DFT results

4H-SiC, As substituting for Si paired with Mg substituting for Si (As_Si–Mg_Si), energetically preferred configuration in each charge state; HSE06 (remark: not checked against measurements); transition level above the valence band top at a hydrostatic volume change of -1.5% (0/-1) 0.861 eV; transition level above the valence band top at a hydrostatic volume change of +1.5% (0/-1) 0.853 eV; transition level above the valence band top at -2% biaxial strain in the (001) plane (0/-1) 0.847 eV; transition level above the valence band top at +2% biaxial strain in the (001) plane (0/-1) 0.722 eV; transition level above the valence band top at -1% strain under uniaxial stress along [100] in the most favourable orientation (0/-1) 0.829 eV; transition level above the valence band top at +1% strain under uniaxial stress along [100] in the most favourable orientation (0/-1) 0.836 eV
hexagonal La2O3 [P-3m1], Sr on La's site next to interstitial H, charge -1, spin 1/2, about Cs symmetry, nucleus: O with 3 La at 2.32 to 2.34 Å, 1 H at 2.47 Å and 1 Sr at 2.58 Å, 2.47 Å from the atom with the most spin; HSE06 (remark: this charge is never the stable one); principal ¹⁷O hyperfine value (smallest in size) -2.09 MHz; principal ¹⁷O hyperfine value (middle in size) -2.24 MHz; principal ¹⁷O hyperfine value (largest in size) -32.4 MHz; core-polarization part of the isotropic ¹⁷O hyperfine coupling 8.62 MHz